{"compound": "cubic cobaltous chloride", "space_group": "I-43m", "method": "r²SCAN+U+rVV10", "ΔHf [eV atom⁻¹]": -1.0, "experiment": "CoCl2 (CdCl2 type, R-3m): formation enthalpy -325.5 kJ/mol, or -1.125 eV/atom"}
{"compound": "monoclinic CeCs2Pm2Se6", "space_group": "C2/m", "method": "r²SCAN+rVV10", "ΔHf [eV atom⁻¹]": -2.0}
{"compound": "monoclinic AlPd8Se2", "space_group": "C2/m", "method": "r2SCAN", "ΔHf [eV atom⁻¹]": -0.3}
{"compound": "orthorhombic PTi2", "space_group": "Pnma", "method": "r2SCAN", "ΔHf [eV atom⁻¹]": -1.2}
{"compound": "Yb2Ni12As7", "space_group": "P-6", "method": "r2SCAN", "ΔHf [eV atom⁻¹]": -0.5}
{"compound": "monoclinic CoLa8PtRh2", "space_group": "P2/m", "method": "r2SCAN", "ΔHf [eV atom⁻¹]": -0.5}
{"compound": "monoclinic Ce4S8Sr", "space_group": "C2/m", "method": "r²SCAN+rVV10", "ΔHf [eV atom⁻¹]": -2.1}
{"compound": "Ti2VPd8", "space_group": "C2/m", "method": "r2SCAN", "ΔHf [eV atom⁻¹]": -0.5}
{"compound": "triclinic Cu2O8Pt3", "space_group": "P-1", "method": "r2SCAN", "ΔHf [eV atom⁻¹]": -0.6}
{"compound": "orthorhombic AsBaCsS4", "space_group": "Pnma", "method": "r²SCAN+rVV10", "ΔHf [eV atom⁻¹]": -1.3}
{"compound": "tetragonal Ca5Ga3", "space_group": "I4/mcm", "method": "r2SCAN", "ΔHf [eV atom⁻¹]": -0.4}
{"compound": "tetragonal Cl2O3SiSr2", "space_group": "I4/m", "method": "r2SCAN", "ΔHf [eV atom⁻¹]": -3.1}
{"compound": "triclinic C10H7Br2NO2", "space_group": "P-1", "method": "r²SCAN+rVV10", "ΔHf [eV atom⁻¹]": -0.2}
{"compound": "rhombohedral Ni2Y3", "space_group": "R-3", "method": "r2SCAN", "ΔHf [eV atom⁻¹]": -0.3}
{"compound": "hexagonal DyNiSn", "space_group": "P-62m", "method": "r2SCAN", "ΔHf [eV atom⁻¹]": -0.7}
{"compound": "LaMn6Sn4Ge2", "space_group": "P6/mmm", "method": "r2SCAN", "ΔHf [eV atom⁻¹]": -0.2}
{"compound": "trigonal BrNNd2O", "space_group": "P3m1", "method": "r2SCAN", "ΔHf [eV atom⁻¹]": -2.5}
{"compound": "PtAu2Sn4", "space_group": "C2/m", "method": "r2SCAN", "ΔHf [eV atom⁻¹]": -0.3}
{"compound": "hexagonal HfNSnZr", "space_group": "P-6m2", "method": "r2SCAN", "ΔHf [eV atom⁻¹]": -1.2}
{"compound": "orthorhombic Rh5Si3Zr2", "space_group": "Cmc2_1", "method": "r2SCAN", "ΔHf [eV atom⁻¹]": -1.0}
{"compound": "tetragonal Pu5Ru3", "space_group": "I4/mcm", "method": "r2SCAN", "ΔHf [eV atom⁻¹]": -0.2}
{"compound": "tetragonal GaInZn", "space_group": "P4/nmm", "method": "r2SCAN", "ΔHf [eV atom⁻¹]": 0.1}
{"compound": "Sc5ZrRh6", "space_group": "Cmmm", "method": "r2SCAN", "ΔHf [eV atom⁻¹]": -1.0}
{"compound": "tetragonal Fe2In3Y12", "space_group": "I4/mmm", "method": "r2SCAN", "ΔHf [eV atom⁻¹]": -0.2}
{"compound": "Ce5Ru19P12", "space_group": "P-62m", "method": "r2SCAN", "ΔHf [eV atom⁻¹]": -0.9}
{"compound": "rhombohedral AuCa2N", "space_group": "R-3m", "method": "r2SCAN", "ΔHf [eV atom⁻¹]": -0.9}
{"compound": "monoclinic In5Mg", "space_group": "C2/m", "method": "r2SCAN", "ΔHf [eV atom⁻¹]": 0.0}
{"compound": "orthorhombic CsI3Li2", "space_group": "Cmcm", "method": "r²SCAN+rVV10", "ΔHf [eV atom⁻¹]": -1.5}
{"compound": "orthorhombic B4H4K2O9", "space_group": "Pbcn", "method": "r2SCAN", "ΔHf [eV atom⁻¹]": -2.1}
{"compound": "hexagonal Ir3Rh2Sr", "space_group": "P6/mmm", "method": "r2SCAN", "ΔHf [eV atom⁻¹]": -0.1}
{"compound": "triclinic C17H14O8", "space_group": "P-1", "method": "r²SCAN+rVV10", "ΔHf [eV atom⁻¹]": -0.4}
{"compound": "hexagonal Bi2Hf3MnZr3", "space_group": "P-62m", "method": "r2SCAN", "ΔHf [eV atom⁻¹]": -0.3}